Calculated properties

crystal, case, theory, remark, "electron-impact ionization rate constant (Maxwellian EEDF, T_e = 2 eV) [m³/s]", "electron-impact ionization rate constant (Maxwellian EEDF, T_e = 3 eV) [m³/s]", "electron-impact ionization rate constant (Maxwellian EEDF, T_e = 5 eV) [m³/s]", "electron-impact ionization rate constant (Maxwellian EEDF, T_e = 10 eV) [m³/s]"
gaseous Ti(C5Me5)(OMe)2, name: dimethoxo(pentamethylcyclopentadienyl)titanium, binary-encounter-Bethe (BEB) theory on G0W0 levels//ωB97X-D3(BJ), not checked against measurements, 1.7e-15, 1.1e-14, 6.1e-14, 2.9e-13
gaseous VOBr, name: bromooxovanadium, binary-encounter-Bethe (BEB) theory on G0W0 levels//ωB97X-D3(BJ), not checked against measurements, 3.2e-16, 2.6e-15, 1.6e-14, 7.4e-14
gaseous CF3CF=CHF, "name: (Z)-1,2,3,3,3-pentafluoropropene", binary-encounter-Bethe (BEB) theory on G0W0 levels//ωB97X-D3(BJ), not checked against measurements, 5.3e-17, 6.2e-16, 5.9e-15, 4.5e-14
gaseous Mo(CNMe), name: (methyl isocyanide)molybdenum, binary-encounter-Bethe (BEB) theory on G0W0 levels//ωB97X-D3(BJ), not checked against measurements; a ground state's spin is unsure, 2e-15, 9.5e-15, 3.9e-14, 1.4e-13
gaseous CH2CHO, name: vinoxy radical, binary-encounter-Bethe (BEB) theory on G0W0 levels//ωB97X-D3(BJ), not checked against measurements, 1e-16, 9.2e-16, 6.6e-15, 3.8e-14
gaseous Co(vtms)(CO)(NO), name: carbonyl(nitrosyl)(vinyltrimethylsilane)cobalt, binary-encounter-Bethe (BEB) theory on Hartree-Fock orbitals with an ωB97M-V threshold, "not checked against measurements; its ionization threshold is unsure; Hartree-Fock's electronic state differs from DFT's, so it's rougher; spin-contaminated", 7.1e-16, 4.7e-15, 2.8e-14, 1.5e-13